Computed values

Calculations on HfAg2 [No. 129] (pressurized to 2.5 GPa) with TM yield a calculated band gap of 0.00 eV.
With DFT (r2SCAN), we obtain for Be2ZnCdTe4 [No. 6] a lowest optical phonon at the zone centre (negative if imaginary) of 42.79 cm⁻¹, a mean electronic relative permittivity of 7.361 and a long-wavelength refractive index (mean over directions) of 2.713.
With WC, we obtain for Ta3Mo2Co [No. 123] a density of states within about 0.2 eV of the Fermi level of 0.845 states/eV per atom.
Calculations on LaAgCdAs2 [No. 156] with hybrid DFT (HSE06) yield a calculated smallest direct gap of 1.043 eV and a hole mass (harmonic mean over directions) of 0.174 m_e.